| Crystal | Space group | System | Theory | Remark | Result |
|---|---|---|---|---|---|
| O vacancy that has trapped two H in amorphous In–Ga–Zn oxide of composition In:Ga:Zn = 2:1:1 | - | mean of the values at the individual sites | DD-PBE0 + transition-state theory with r2SCAN prefactors | a learned potential made the glass; not checked against measurements; a larger cell would probably lower r2SCAN's barrier at some sites | log10 of the lowest-barrier hop rate per second, two H on metals → H2, charge 0, 100 °C -5.3; log10 of the lowest-barrier hop rate per second, two H on metals → H2, charge 0, 250 °C 0.1 |
| cerium-doped cubic SrTiO3 (space group Pm-3m), 6.25% Sr-site substitution, 1.0×10²¹ cm⁻³ | - | periodic dopants in the neutral charge state, lattice vectors of the r2SCAN-relaxed undoped host, spin-orbit effects omitted | TASK on r2SCAN geometries | the same calculation in HSE06 missed its lab check; forms that distort the whole host were lower | Fermi level position above the VBM 2.987 eV; electron effective mass from the plasma frequency 0.777 m₀; bare free-carrier plasmon energy 1.36 eV |
| hexagonal BN | - | C–C defect pair (C_{N}–C_{N}), at the measured lattice, charge -1, spin 1/2, about C2v symmetry, nucleus: B with 2 N at 1.45 to 1.46 Å and 1 C at 1.48 Å, 1.48 Å from the atom with the most spin, mean of 2 alike | r2SCAN on HSE06 geometries | in a test radical the isotropic part was over 25% off the all-electron value | isotropic hyperfine parameter a for ¹¹B -10.6 MHz; b(¹¹B) (A∥ = a + 2b) -1.72 MHz |
| RhCl(PF3)2* → Rh(PF3)2* + Cl* on Rh(111) precovered with 11.4 Al/nm² | - | supercell area of 1.57 nm² | harmonic transition-state theory on optB88-vdW//rev-vdW-DF2 | the same calculation in rev-vdW-DF2 missed its lab check on clean surfaces' barriers; the surface itself rearranges; counts from the reactant's rearranged layer; the top may be too high, as its layer is in a higher form than the reactant's; the search may have missed a lower arrangement of the layer; may be too fast, as any rise to the separated fragments isn't counted | common logarithm of the reaction probability per molecule striking the surface from the gas at 300 °C 0.0 |
| reaction Al(N(CH3)2)2(CH3)* → Al(N(CH3)2)(CH3)* + N(CH3)2* on Al-terminated Al3Ti(110) precovered with 8.6 C per nm² | - | supercell area of 1.4 nm² | r2SCAN+rVV10//rev-vdW-DF2 | the same calculation in rev-vdW-DF2 missed its lab check on clean surfaces' barriers; the surface itself rearranges; the layer rearranges into a lower form than its reference; the layer has a lower arrangement that the search missed; counts from the reactant's rearranged layer; may include a further rebuilding of the surface | activation barrier relative to the adsorbed reactant 0.58 eV; activation barrier for the back reaction starting from separately adsorbed products 1.09 eV |
| gaseous AlH2F | - | name: fluorodihydridoaluminium | binary-encounter-Bethe (BEB) theory on G0W0 levels//ωB97X-D3(BJ) | not checked against measurements | ionization rate constant K_iz for Maxwellian electrons at T_e = 2 eV 5.8e-17 m³/s; ionization rate constant K_iz for Maxwellian electrons at T_e = 3 eV 6.4e-16 m³/s; ionization rate constant K_iz for Maxwellian electrons at T_e = 5 eV 5.1e-15 m³/s; ionization rate constant K_iz for Maxwellian electrons at T_e = 10 eV 3e-14 m³/s |
| SiH3 on O-precovered (12.3 O/nm²) Ru/Si-terminated CsCl-type RuSi(110) | - | supercell area of 0.97 nm² | rev-vdW-DF2 | this method missed its lab check on clean surfaces; the surface itself rearranges; the layer rearranges into a lower form than its reference; the search may have missed a lower arrangement of the layer; may include a further rebuilding of the surface | reaction energy of formation from gaseous SiH4 and gaseous H2 -0.19 eV; adsorption energy difference from the bare surface (positive if weaker) 1.15 eV |
| clean Mo(110) surface | - | one impact of a neutral 75 eV Ar atom, normally incident on a substrate at 0 K, aimed 0.1 Å off the outermost molybdenum atom, along a line 0.10 Å from top-layer molybdenum and 1.47 Å from molybdenum 2.1 Å beneath the top | r2SCAN molecular dynamics | one trajectory, not a mean | Ar projectile depth at deepest penetration (from the topmost host atom, positive downward) -1.09 Å; smallest projectile–Mo internuclear distance during the collision 1.23 Å; maximum Mo recoil energy in the slab 54.37 eV |
| wurtzite AlN with Zn on 16.7% of the cation sites and Hf on 16.7% of the cation sites | - | (0001) film at +1% biaxial strain, one quasi-random Al32Zn8Hf8N48 cell, lowest unconstrained path found for polarization reversal in 48 formula units | HSE06 on r2SCAN+rVV10 geometries | - | theoretical E_gap (at the transition state) 3.02 eV |
| non-crystalline Ga2O3 | - | O atom (bonded to 3 Ga; 2.68 Å from the defect) at an O vacancy holding two H (charge +2; as one H on metal and a hydroxyl; the missing O was bonded to 3 Ga; nearest metals Ga at 1.8 Å, Ga at 1.9 Å, Ga at 2.3 Å, Ga at 3.0 Å and Ga at 3.7 Å) | DFT (r2SCAN) | such values missed their lab check; a learned potential made the glass | ¹⁷O NMR quadrupolar coupling parameter C_Q 5.95 MHz; EFG tensor asymmetry 0.26 |
| Al8As7Sb | No. 216 | B substituting for Sb (B_{Sb}), ordered alloy, chemical potentials referenced to the elemental phases | r2SCAN with HSE06 band edges | not checked against measurements | midgap formation energy 2.24 eV; most stable charge state with the Fermi level at midgap -2 e |
| a Ge vacancy near the interface of SiO2 on Si0.5Ge0.5(001) strained to Si | - | 9.1 Å into the Si0.5Ge0.5 from interface 2, at a site bonded to 2 Ge + 2 Si | hybrid DFT (HSE06) | one site in one model; not converged with the cell's size; this method missed its lab check | defect transition level above the valence band of Si0.5Ge0.5 for charge 0 → -1, without lattice relaxation after the transition 0.30 eV; structural relaxation energy after vertical charging, q = 0 to q = -1 0.16 eV; defect transition level above the valence band of Si0.5Ge0.5 for charge -1 → 0, without lattice relaxation after the transition -0.01 eV; structural relaxation energy after vertical charging, q = -1 to q = 0 0.16 eV; total mass-weighted displacement, 0/-1 2.5 amu^½ Å |
| YAG (Y3Al5O12) | Ia-3d | Au on Y's site | DFT (r2SCAN) | the spin is unsure | unpaired-spin count for q = +2 2; unpaired-spin count for q = +1 1; unpaired-spin count for q = 0 0.0; unpaired-spin count for q = -1 1; unpaired-spin count for q = -2 0.0; Au local moment for q = +2 (PAW sphere) 0.39 Bohr magnetons |
| non-crystalline In–Ga–Zn oxide with [In]:[Ga]:[Zn] = 5:1:6 | - | O atom (bonded to 2 In and 1 Zn; to 2 In and 2 Zn without the defect; 1.51 Å from the defect) at interstitial H (charge -1; as a hydroxyl; nearest metals Zn at 2.2 Å, Zn at 2.4 Å, In at 2.5 Å, Zn at 2.7 Å and In at 2.7 Å) | DFT (r2SCAN) | not checked against measurements; a learned potential made the glass; it may ionize in a larger cell; metals trap two of the electrons, and in HSE06 such forms are almost never as stable as charge +1; without the cell's charged background, about 0.2 eV higher per unit of positive charge; with the core hole its sign may differ | initial-state oxygen 1s core-electron binding energy minus its mean value in the film without defects 0.26 eV; change in the atom's initial-state O 1s binding energy on introducing the defect 0.18 eV |
| Si | No. 227 | substitutional Mn on the Si site at the 30° Shockley partial dislocation, Burgers vector 1/6⟨112⟩, line along ⟨110⟩, glide plane (111), core structure: glide set, with its core atoms paired along the line, one defect per 15.4 Å of line | DFT (r2SCAN) | not checked against measurements | charge transition level ε(0/-1) at the dislocation core, relative to the bulk VBM 0.34 eV; ε(+1/0) − E_VBM in the bulk 0.17 eV; ε(0/-1) − E_VBM in the bulk 0.51 eV |
| theta-Al2O3 | - | Hf substituting for Al (Hf_{Al}), at the Al site with 6 O neighbors (average distance 1.93 Å), spin moment 1 μB in the 0 charge state and 0 μB in the -1 charge state | HISS | such values missed their lab check | vertical absorption energy for exciting an electron from the defect at charge -1 to the conduction band 3.01 eV; vertical PL energy, valence band hole captured by the defect at q = -1 4.82 eV |
| 4H-CSi | - | H interstitial paired with vanadium substituting for Si, most stable configuration of each charge state | DD-r2SCAN | not checked against measurements | algebraically smallest eigenvalue of P_ij, the elastic dipole tensor, in the +1 charge state with E_F at the valence-band edge (positive if the crystal expands) 4.2 eV; elastic dipole tensor, middle principal component, q = +1, E_F at VBM, positive if the defect expands the lattice 13.5 eV; elastic dipole tensor, max. principal value (q = +1, E_F at VBM, > 0 for expansion) 14.2 eV |
| bare, unpassivated (10-10) GaN | - | F atom (bonded to W, and to Ga of the surface; F-W 2.07 Å, F-surface Ga 1.98 Å) of intact adsorbed WF6, at a coverage of 1.01/nm² | HSE06 ΔSCF on r2SCAN+rVV10 geometries | its lab check passed, but had no case like this; partly dissociated, with a bond stretched by over 18% | F 1s BE (vs. E_vac of the adsorbate-free surface, one-point calibration to experiment) 690.50 eV |
| amorphous In-Ga oxide (In:Ga = 2:1) | - | In atom (bonded to 5 O at 2.05 to 2.24 Å), defect-free, quenched sample 5 | LAK on r2SCAN geometries | such values missed their lab check, which had only other elements; a learned potential made the glass | ¹¹⁵In C_Q 300 MHz |
| transition state 2 for Si-N bond breaking in the silicon nitride model cluster SiF3-NHSiH3 by H3O⁺ in aqueous acid | - | 6 further explicit waters, etchant at 1 mol/L, associative path; at this point: H transfer | B3LYP-D4/C-PCM | - | Si–N distance to the leaving group 1.736 Å; imaginary frequency magnitude 263 1/cm |
| polar orthorhombic (Pca21) HfO2 with Lu on 6.25% of the cation sites and compensating vacancies on 1.56% of the O sites | - | (111) film at 0% biaxial strain, one quasi-random Hf30Lu2O63 cell, lowest unconstrained path found for polarization reversal in 32 formula units | DFT (LDA) | not checked against measurements | switching barrier E_b 46.6 meV per formula unit |
| amorphous In-Zn oxide (In:Zn = 1:2) | - | O atom (bonded to 2 In and 2 Zn; 3.35 Å from the defect) at an O vacancy holding one H (charge +1; as H on metal; the missing O was bonded to 2 In and 2 Zn; nearest metals Zn at 1.9 Å, In at 2.0 Å, Zn at 2.3 Å, In at 2.4 Å and Zn at 3.3 Å) | DFT (r2SCAN) | not checked against measurements; a learned potential made the glass; without the cell's charged background, about 0.2 eV higher per unit of positive charge; with the core hole its sign may differ | initial-state oxygen 1s core-electron binding energy minus its mean value in the film without defects 0.11 eV; change in the atom's initial-state O 1s binding energy on introducing the defect -0.16 eV |
| gas-phase dissociative electron attachment e⁻ + RuCp2 → RuCp⁻ + Cp | - | - | CCSD(T)//ωB97X-D3(BJ) | not checked against measurements; a large triples correction; a ground state's spin is unsure | minimum energy thermochemically required for the reaction at 0 K 5.73 eV |
| clean β-Si3N4(0001) surface | - | N atom (in C6H17N2Si; bonded to 2 C and Si, and to Si of the surface; N-C 1.49 to 1.50 Å, N-Si 2.14 Å, N-surface Si 1.80 Å) of reacted SiMe2(NMe2)2 (split into C6H17N2Si (on N and Si) and H (on N)), at a coverage of 0.67/nm² | HSE06 ΔSCF on r2SCAN+rVV10 geometries | its lab check passed, but had no case like this; the surface is metastable, as it has a lower form; other products may be lower | N 1s BE (vs. E_vac of the adsorbate-free surface, one-point calibration to experiment) 405.15 eV; N 1s core-level shift with respect to the substrate line 2.49 eV |
| conversion of adsorbed AlI3 and adsorbed NiCl2 into adsorbed AlClI3 and adsorbed NiCl on Al-terminated NiAl(100) | - | - | r2SCAN+rVV10//rev-vdW-DF2 | this method puts whole depositions too far uphill; an adsorbate has partly split | reaction energy for separately adsorbed reactants and products -0.15 eV |
| bare Au(111) surface | - | ordered monolayer of the phosphonic acid C6H6F9O3P (R-PO(OH)2 → RPO3H* + ½ H2, R = 1H,1H,2H,2H-perfluorohexyl) | optB88-vdW on rev-vdW-DF2 geometries | not checked against measurements; without the herringbone reconstruction; a small difference, which magnifies errors | reaction energy per additional molecule as coverage goes from 2.29 to 2.75 nm⁻² (negative if favourable) -1.0 eV; reaction energy per additional molecule as coverage goes from 2.75 to 3.43 nm⁻² (negative if favourable) -1.3 eV |
| acid ionization of [V(NH3)(H2O)5]³⁺ in water to H⁺ and the conjugate base [V(NH3)(OH)(H2O)4]²⁺ | - | - | LC-ωPBE-D3(BJ)/SMD//B3LYP-D4 with no outer waters and a literature proton hydration energy | the same calculation in ωB97M-V/SMD missed its lab check; the method's mean absolute error on like measurements is 4.1 log units | acid ionization constant (pK_a) at 25 °C -4.5 |
| bare RuAl(110) | - | ordered monolayer of the amine C12H27N (R-NH2 → RNH2*, R = dodecyl), 5.32 molecules per nm², 2 per cell | BEEF-vdW on rev-vdW-DF2 geometries | this kind of calculation missed its lab check; r2SCAN+rVV10's magnetism here may be an artefact; such changes were mostly too negative; its size may be too small, as electrons may leak into the layer | coating-induced work function change -3.05 eV |
| bromine-passivated Ge(100)-2×1 surface with one bromine atom on each dimer atom | - | etch step (*Ge)2GeBr2 + H2O(g) → (*Ge)GeBr2(OH) + *GeH (H2O breaking the Ge-Ge back bond; once the site has reacted with 1 Br2), cell area 1.28 nm² | r2SCAN+rVV10 | not checked against measurements; includes the strain of a crowded layer; one ligand starts as a bridge to another atom | reactant adsorption energy (negative if bound) -0.35 eV |
| CH2C(CH2)N* dissociation to CH2CN* and CH2* on Ni–Si-terminated NiSi(111) with an adlayer of 2.6 Ni atoms nm⁻² | - | supercell area of 1.16 nm² | optB88-vdW//rev-vdW-DF2 | not checked against measurements | reaction energy for separately adsorbed reactants and products 0.22 eV |
| a-InGaO (In:Ga = 1:2) | - | In atom (neighbours O at 2.09, 2.12, 2.13, 2.26, 2.35 and 2.62 Å; nearest metal Ga at 3.10 Å; 5.3 Å from the defect) at an O vacancy (charge +1; the missing O was bonded to 1 In and 2 Ga; nearest metals Ga at 2.0 Å, In at 2.0 Å, Ga at 2.5 Å, Ga at 3.0 Å and Ga at 3.4 Å) | DFT (r2SCAN) | a learned potential made the glass; this form is never the stable one in HSE06 | s contribution to the local spin moment in the PAW sphere 0.003 electrons; p-orbital spin population in the atom's PAW sphere 0.001 electrons; n_d↑ − n_d↓ in the atom's PAW sphere 0.000 electrons |
| non-crystalline In2O3 | - | O atom (bonded to 4 In; 2.96 Å from the defect) at an O vacancy (charge +2; the missing O was bonded to 3 In; nearest metals In at 2.0 Å, In at 2.1 Å, In at 2.2 Å, In at 3.4 Å and In at 3.6 Å) | DFT (r2SCAN) | such values missed their lab check; a learned potential made the glass | ¹⁷O NMR quadrupolar coupling parameter C_Q -3.85 MHz; EFG tensor asymmetry 0.62 |